DFT results

With HSE06 hybrid DFT, we obtain for Mg2Zn3CdSe4Te2 in P1, No. 1 (remark: doubtful: it includes the strain energy of another functional's geometry) a mixing energy relative to MgZn2Se2Te and MgCd2Se2Te in the Cm structure of 0.533 meV per atom.